DFT results

[r²SCAN, for the best-conducting or the mean polarisation] YZrN2 (I41/amd): energy of the lowest-lying plasmon mode for the most conducting or the mean polarization = 2.33 eV
[r2SCAN] fluorite-type BaF₂: high-frequency dielectric constant ε∞ = 2.28; vs lab value: electronic permittivity = 2.18
[r2SCAN] BaPd₃Zn₂ (P6/mmm, hexagonal): E_f = -0.51 eV/atom
[r2SCAN] Rb₂WO₄ (C2/m, monoclinic): static relative permittivity = 6.2
[r²SCAN+D4 with independent particles and r²SCAN+D4's gap, at long wavelengths] SbSCl (Pna2₁, orthorhombic): zero-frequency birefringence at the independent-particle level = 0.377, independent-particle refractive index in the long-wavelength limit = 2.73
[r2SCAN] Y₂MgCu₂ (P4/mbm, tetragonal): width of the hyperbolic energy window = 0.00 eV, lightness in CIE L*a*b* colour space = 78, minimum ħω_p over polarizations = 3.93 eV
[r2SCAN] KNbWO₆ (Pnma, orthorhombic): magnetic moment = 0.00 μ_B/atom
[r²SCAN+rVV10] SrAu₂(SO₄)₄ (C2/c, monoclinic): E_f = -1.39 eV/atom